First-principles data

Compound, Symmetry, Method, Calculated smallest direct gap [eV]
Cs6 O1 Se2, #164, MS2, 2.283
SrMgO4 (strontium magnesium oxide), #5, RS-DDH, 6.548